Computed values

At the r2SCAN level, LaCo3Si2 (P6/mmm, hexagonal) shows an elastic constant (C11) of 280 GPa, an elastic constant (C12) of 82.7 GPa, an elastic constant (C13) of 111 GPa, an elastic constant (C33) of 311 GPa and an elastic constant (C44) of 103 GPa.
According to r2SCAN+U, ZnFeGe2O6 (C2/c, monoclinic) has an elastic constant (C11) of 202 GPa, an elastic constant (C12) of 77.6 GPa, an elastic constant (C13) of 77.7 GPa, an elastic constant (C22) of 178 GPa, an elastic constant (C23) of 97.8 GPa and an elastic constant (C33) of 244 GPa.
At the r2SCAN level, Mg5Ir (C2/m, monoclinic) shows an elastic constant (C46) of -10.2 GPa.
According to r2SCAN, Sc6Pt5Ge (P2/m) has an elastic constant (C44) of 54.3 GPa, an elastic constant (C55) of 27.9 GPa, an elastic constant (C66) of 38.0 GPa, an elastic constant (C15) of -6.7 GPa, an elastic constant (C25) of 5.5 GPa and an elastic constant (C35) of 6.3 GPa.